DFT results

Calculations on Ge1 Se2 Sr1 (#26) with r2SCAN+rVV10 yield a C11 of 75.5 GPa, a C12 of 36.3 GPa, a C13 of 21.8 GPa, a C22 of 71.1 GPa, a C23 of 21.0 GPa and a C33 of 85.3 GPa.

With r2SCAN+rVV10, we obtain for Te1 Y2 Zn1 (#63) a C11 of 89.5 GPa, a C12 of 45.1 GPa, a C13 of 62.6 GPa, a C22 of 99.0 GPa, a C23 of 40.2 GPa and a C33 of 101 GPa.

With r2SCAN, we obtain for Al3 Ir1 Pd2 Y3 (#189) a C11 of 139 GPa, a C12 of 79.3 GPa, a C13 of 89.7 GPa, a C33 of 165 GPa and a C44 of 44.2 GPa.

With r2SCAN, we obtain for Au4 Sc3 (#139) a C11 of 142 GPa, a C12 of 96.7 GPa, a C13 of 80.5 GPa, a C33 of 185 GPa, a C44 of 50.3 GPa and a C66 of 82.9 GPa.